DFT results

orthorhombic Pt-Zn-Ga compound Pt5Zn4Ga in Cmmm / optB86b-vdW / ΔEf: -0.57 eV per atom
monoclinic zinc cobalt selenide (ZnCo2Se4) in C2/m / r2SCAN+rVV10 / ΔEf: -0.34 eV per atom
monoclinic scandium zirconium telluride (ScZrTe6) in Pm / r2SCAN+D4 / ΔEf: -0.82 eV per atom
YTiNbO6 in Pna21 / r²SCAN / ΔEf: -3.41 eV per atom
Pd5HgS in P4/mmm / r²SCAN / ΔEf: -0.24 eV per atom
β-Mg3As2 / r2SCAN+rVV10 / ΔEf: -0.76 eV per atom; vs measured: Mg3As2 (cubic, Ia-3): formation enthalpy = -421 kJ/mol
tetragonal strontium lanthanum oxide (Sr3LaO4) in P4/nmm / r²SCAN / ΔEf: -2.98 eV per atom
hexagonal C2 S1 Y3 in P6_3/mmc / PBEsol / ΔEf: -0.88 eV per atom
monoclinic Sr-Bi compound SrBi3 in C2/m / r²SCAN / ΔEf: -0.41 eV per atom
rhombohedral cobalt nickel silicide (CoNiSi4) in R-3m / r²SCAN / ΔEf: -0.42 eV per atom
tetragonal Se1 Si1 Zr1 in P4/nmm / PBEsol / ΔEf: -1.18 eV per atom
monoclinic zinc gallium tin arsenide (ZnGaSnAs3) in Cm / r2SCAN+rVV10 / ΔEf: -0.30 eV per atom
monoclinic tin arsenide (SnAs2) in C2/m / r²SCAN / ΔEf: -0.01 eV per atom
Hf4Be4AlGe3 in P-6m2 / PBEsol / ΔEf: -0.51 eV per atom
Hf3CN in Fddd / r²SCAN / ΔEf: -1.30 eV per atom
tetragonal Be6 Ge1 O8 in I-42m / r²SCAN / ΔEf: -2.69 eV per atom
rhombohedral nickel technetium oxide (NiTcO3) in R-3 / r2SCAN+U / ΔEf: -1.53 eV per atom
fluorite-type NiSi2 / r²SCAN / ΔEf: -0.34 eV per atom; vs measured: formation enthalpy = -94.2 kJ/mol (298 K)
hexagonal Ga3 N1 O3 in P6_3/m / HSE06 / ΔEf: -1.48 eV per atom
Pd7Te3 in C2/m / r²SCAN / ΔEf: -0.21 eV per atom
hexagonal Tm-Ga-Al compound TmGaAl in P-6m2 / r²SCAN / ΔEf: -0.63 eV per atom
tetragonal lithium scandium fluoride (LiScF4) in I4_1/a / r²SCAN / ΔEf: -3.90 eV per atom
Si3O6I in R-3m / r2SCAN+rVV10 / ΔEf: -2.72 eV per atom
cubic magnesium cobalt molybdenum oxide (MgCoMo4O8) in F-43m / r2SCAN+U / ΔEf: -2.00 eV per atom